{"compound": "InGaZnO4", "space_group": "R3m", "system": "Pb substituting for In, 1 in 4", "method": "AM05", "remark": "doubtful: the k-mesh, or the interpolation on it, may be too coarse", "net spin moment of the cell [μB]": 0.090, "largest spin moment on one atom [μB]": 0.022}
{"compound": "Ge₂MnSe₄", "space_group": "R-3m", "system": "point defect Fe_Mn, 1 out of 4", "method": "DFT-HSE06", "net spin moment of the cell [μB]": 15.42, "largest spin moment on one atom [μB]": 4.237}
{"compound": "Na₂CdSnBr₆", "space_group": "R3", "system": "neutral point defect Brᵢ, 30 atoms/cell", "method": "LAK", "net spin moment of the cell [μB]": 1, "largest spin moment on one atom [μB]": 0.321}
{"compound": "Ba₂WO₅", "space_group": "Pnma", "system": "point defect Sb_W, 1 out of 4", "method": "DFT (LDA)", "net spin moment of the cell [μB]": 1.003, "largest spin moment on one atom [μB]": 0.167}
{"compound": "In₃Al₃PAs₅", "space_group": "R3", "system": "point defect Sn_Al (site 3 of 3), 1 out of 6", "method": "DFT-PBEsol", "remark": "doubtful", "net spin moment of the cell [μB]": 0.258, "largest spin moment on one atom [μB]": 0.039}
{"compound": "cadmium stannate", "space_group": "Pbam", "system": "point defect Al_Sn, 1 out of 4", "method": "DFT-PBEsol", "net spin moment of the cell [μB]": 0.999, "largest spin moment on one atom [μB]": 0.143}
{"compound": "PdZnF4", "space_group": "I-4", "system": "neutral Pd vacancy, 24-atom cell", "method": "DFT-r2SCAN", "remark": "doubtful", "net spin moment of the cell [μB]": 2}
{"compound": "Sc₂MnS₄", "space_group": "Fd-3m", "system": "neutral point defect V_S, 28 atoms/cell", "method": "DFT-r2SCAN", "remark": "not the ground state; doubtful: the moment doesn't fit the electron count, so bands are partly filled on this k-mesh", "net spin moment of the cell [μB]": 18.36, "largest spin moment on one atom [μB]": 4.339}
{"compound": "Cu3Mo2O9", "space_group": "P-1", "system": "Cr substituting for Mo (site 2 of 2), 1 in 4", "method": "r2SCAN+rVV10", "net spin moment of the cell [μB]": 6, "largest spin moment on one atom [μB]": 0.701}
{"compound": "chalcopyrite CuBS₂", "system": "point defect Ru_Cu, 1 out of 10", "method": "DFT-r2SCAN", "net spin moment of the cell [μB]": 1, "largest spin moment on one atom [μB]": 0.613}
{"compound": "Sr₂ZnTe₂F₂", "space_group": "P-4m2", "system": "point defect O_F (site 2 of 2), 1 out of 8", "method": "SCAN+rVV10", "net spin moment of the cell [μB]": 0.998, "largest spin moment on one atom [μB]": 0.079}
{"compound": "CsGeO6I", "space_group": "P312", "system": "neutral H interstitial, 27-atom cell", "method": "DFT-r2SCAN", "net spin moment of the cell [μB]": 1, "largest spin moment on one atom [μB]": 0.174}
{"compound": "3R beta-CuCNS", "space_group": "R3m", "system": "V substituting for Cu, 25% V", "method": "TPSS", "net spin moment of the cell [μB]": 4, "largest spin moment on one atom [μB]": 2.133}
{"compound": "VO₃", "space_group": "C2/m", "system": "point defect F_O (site 4 of 6), 1 out of 24", "method": "r2SCAN+D3(BJ)", "net spin moment of the cell [μB]": 4.998, "largest spin moment on one atom [μB]": 0.826}
{"compound": "Sc₆GaN₇", "space_group": "I4/mmm", "system": "point defect C_N (site 1 of 4), x_C = 14.3%", "method": "DFT-PBEsol", "remark": "doubtful", "net spin moment of the cell [μB]": 0.133, "largest spin moment on one atom [μB]": 0.070}
{"compound": "CuV₂F₁₂", "system": "point defect O_F (site 6 of 6) in a sheet, x_O = 8.33%", "method": "r2SCAN+rVV10", "net spin moment of the cell [μB]": 2, "largest spin moment on one atom [μB]": 1.155}
{"compound": "alpha-copper(II) orthovanadate", "space_group": "P-1", "system": "point defect C_O (site 2 of 4), 1 out of 16", "method": "DFT-r2SCAN", "remark": "doubtful: the moment doesn't fit the electron count, so bands are partly filled on this k-mesh", "net spin moment of the cell [μB]": 3.862, "largest spin moment on one atom [μB]": 0.652}
{"compound": "In₇P₃As₄", "space_group": "R3m", "system": "neutral point defect V_In (site 2 of 7), 42 atoms/cell", "method": "r2SCAN+D3(BJ)", "net spin moment of the cell [μB]": 0.944, "largest spin moment on one atom [μB]": 0.455}
{"compound": "TaMoReSe₆", "system": "point defect As_Se (next to 1 Mo and 2 Re) in a sheet, 1 out of 18", "method": "DFT-PBEsol", "remark": "doubtful: the moment doesn't fit the electron count, so bands are partly filled on this k-mesh", "net spin moment of the cell [μB]": 0.723, "largest spin moment on one atom [μB]": 0.093}
{"compound": "NaInGe2O6", "space_group": "C2/c", "system": "neutral Na-on-In antisite, 40-atom cell", "method": "DFT-r2SCAN", "net spin moment of the cell [μB]": 2, "largest spin moment on one atom [μB]": 0.681}
{"compound": "CsRbMgSn", "space_group": "Amm2", "system": "neutral point defect Mg_Sn (site 1 of 2), 32 atoms/cell", "method": "TM", "remark": "doubtful: the moment doesn't fit the electron count, so bands are partly filled on this k-mesh", "net spin moment of the cell [μB]": 1.5, "largest spin moment on one atom [μB]": 0.058}
{"compound": "MgO2", "space_group": "Pa-3", "system": "Pt substituting for Mg, 25% Pt", "method": "WC", "net spin moment of the cell [μB]": 2.002, "largest spin moment on one atom [μB]": 0.205}
{"compound": "cubic barium stannate", "space_group": "Pm-3m", "system": "point defect Cu_Sn, 1 out of 7", "method": "DFT-PBEsol", "net spin moment of the cell [μB]": 1, "largest spin moment on one atom [μB]": 0.454}
{"compound": "AgCo₂GaF₈", "space_group": "Cmmm", "system": "neutral point defect V_Co, 24 atoms/cell", "method": "DFT-r2SCAN", "remark": "not the ground state", "net spin moment of the cell [μB]": 11, "largest spin moment on one atom [μB]": 3.052}
{"compound": "ferroelectric lithium niobate", "system": "point defect Cr_Nb, 1 out of 8", "method": "GAM", "net spin moment of the cell [μB]": 1, "largest spin moment on one atom [μB]": 1.144}
{"compound": "FeSi-type RuSi", "space_group": "P213", "system": "Ir substituting for Ru, 6.25% Ir", "method": "DFT-PBEsol", "remark": "doubtful", "net spin moment of the cell [μB]": 0.471, "largest spin moment on one atom [μB]": 0.056}
{"compound": "LaBiAl2O6", "space_group": "Imm2", "system": "Ti substituting for Bi, 1 in 4", "method": "BEEF-vdW", "net spin moment of the cell [μB]": 0.999, "largest spin moment on one atom [μB]": 0.826}
{"compound": "CdZn₇S₆Se₂", "space_group": "Cm", "system": "point defect Sb_S (site 1 of 6), 1 out of 12", "method": "DFT (LDA)", "remark": "doubtful", "net spin moment of the cell [μB]": 0.334, "largest spin moment on one atom [μB]": 0.144}
{"compound": "In₃GaTeSe₃", "space_group": "R3m", "system": "point defect Sn_Ga, 1 out of 4", "method": "DFT (LDA)", "remark": "doubtful: the moment doesn't fit the electron count, so bands are partly filled on this k-mesh", "net spin moment of the cell [μB]": 0.674, "largest spin moment on one atom [μB]": 0.171}
{"compound": "K₂LiBO₃", "space_group": "C2", "system": "neutral point defect V_K (14-fold site), 28 atoms/cell", "method": "optB88-vdW", "net spin moment of the cell [μB]": 1, "largest spin moment on one atom [μB]": 0.164}
{"compound": "KVS₂O₈", "space_group": "C2/m", "system": "neutral point defect Hᵢ, 36 atoms/cell", "method": "mBEEF", "net spin moment of the cell [μB]": 7, "largest spin moment on one atom [μB]": 2.251}
{"compound": "sodium hexafluorotitanate", "space_group": "P-31m", "system": "neutral point defect Liᵢ, 27 atoms/cell", "method": "SOGGA", "net spin moment of the cell [μB]": 1, "largest spin moment on one atom [μB]": 0.309}